According to HSE06, Cu2WSe4 [I-42m] has a computed layer band gap of 2.05 eV.
At the HSE06 level, Sn2TeBr2 [R-3m] shows a computed layer band gap of 1.80 eV.
At the HSE06 level, MgV8O20 [Pm] shows a computed layer band gap of 1.34 eV.
At the r2SCAN+rVV10 level, Ba2PdSn [R3m] shows a computed layer band gap of 0.00 eV.